Sc<sub>6</sub>Co<sub>2</sub>Ni<sub>3</sub>Pt (I4mm)
functional: HISS
remark: doubtful
mixing energy relative to Sc<sub>3</sub>CoNi<sub>2</sub> and Sc<sub>3</sub>CoPt<sub>2</sub> in the P4/mmm structure: -14.81 meV/atom